trigonal Pb₂SnSTe₂ (space group P-3m1, No. 164); r²SCAN; electron effective mass m*: 0.15 m_0
monoclinic Nb₂VAlO₈ (space group Cm, No. 8), ferromagnetic (001) sheets with alternating magnetization; TM; maximum spin magnetic moment on a single atom: 1.711 μ_B
monoclinic C₁₈H₈N₄O₂ (space group C2/m, No. 12), +2% axial strain in the [100] direction; HSE06+D3(BJ) (remark: doubtful); harmonic average of the effective mass of holes over crystal directions: 1.891 m_0
In3Ga2P5 (space group R-3m); PBEsol; N(E) within ~0.2 eV of EF: 0.479 states/eV per atom